Calculated properties

[r²SCAN] IrSi (space group Pnma), cleavage on the (100) plane, MnP-type structure, axes b < a < c, cut between atomic planes 0.76 Å apart, with Si outermost on both sides: dangling-bond density of the as-cut surface = 39.3 per nm², longitudinal stiffness coefficient C_nnnn along the plane normal n = 501 GPa
[r²SCAN] Pt2Si (space group I4/mmm), cleavage on the (001) plane, cut between atomic planes 1.49 Å apart, with Si outermost on one side and Pt on the other: dangling-bond density of the as-cut surface = 38.6 per nm², longitudinal stiffness coefficient C_nnnn along the plane normal n = 278 GPa